Calculated properties

[the Bethe-Salpeter equation (on r²SCAN's bands, from G0W0's gap)] K2GeF6 [Fm-3m], gap: G0W0: theoretical first bright exciton energy (based on the G0W0 gap) = 9.73 eV